| compound | space group | system | method | remark | result | experimental value |
|---|---|---|---|---|---|---|
| PbCd2S3 | Cc | [010] axis strained uniaxially by -3.6% | SevenNet-l3i5 (machine-learned potential) | - | mean atomic volume 29.0 A^3/atom | - |
| LaYAl2O6 | R32 | (0001) biaxial strain, ε = -1% | GGA-PBE | - | directional harmonic mean hole mass ⟨1/mh*⟩⁻¹ 1.672 m_0; E(ε) − E(0) 3.251 meV per atom; average of the two in-plane principal stresses (tension taken as positive) -4.583 GPa | - |
| HgBi2 | P6/mmm | - | DFT-LDA | - | c13 27.75 GPa; c33 119.2 GPa; c44 9.88 GPa; Poisson's ratio from the Hill-averaged bulk and shear moduli 0.384; polycrystalline longitudinal elastic wave velocity vl 2.484 km/s; transverse sound velocity vt of the polycrystalline aggregate 1.080 km/s | - |
| Sr3HfRuO7 | I4mm | (001) biaxial strain, ε = -0.8% | GGA-PBE | doubtful | magnetic moment per atom 0.17 μ_B/atom | - |
| HfGeO4 (hafnium germanate) | Pc | - | DFT-LDA | - | average distance from the Ge site to its 7 nearest neighbors 2.077 Å | - |
| As2Se3 (arsenic triselenide) | - | two-dimensional crystal, uniaxial strain of +0.8% parallel to the shortest primitive vector | GGA-PBEsol | - | E(ε) − E(0) 0.106 meV per atom; uniaxial stress (tension positive) 0.082 N/m | - |
| FeCoNi | Imm2 | - | EAM (force field) | - | lowest zone-center optical phonon frequency (negative if imaginary) 154.8 1/cm | - |
| anatase titanium dioxide | I41/amd | +1.6% (100) biaxial strain, out-of-plane dimension fixed | LDA+U | - | CBM effective mass 0.65 m_0 | unstrained TiO2 (anatase, I41/amd): electron mass = 1 m_e (approximate) |